Si0.5Ge0.5(100)-(2×1) with one H on each dimer atom, then H replaced by Cl at 4.9 per nm², recoil ejection of GeCl from the surface, single trajectory, E_recoil = 7.038 eV, GeCl kicked collectively along the outward normal, 2 Ge–Ge + 1 Ge–Si bonds to the surface, Ge depth 2.06 Å below the top atom, cell area 1.22 nm², 0 K by r²SCAN molecular dynamics -> strongest force attracting the GeCl species back towards the surface 3.86 eV/Å, increase in GeCl height at maximum force F_max 1.09 Å, ejection angle from the surface normal as the GeCl clears the surface 30 degrees, parallel kinetic energy E_∥ of GeCl on clearing the surface 0.14 eV, rotational and vibrational kinetic energy of GeCl on leaving the surface 0.13 eV, slab kinetic energy at the moment of GeCl escape 0.81 eV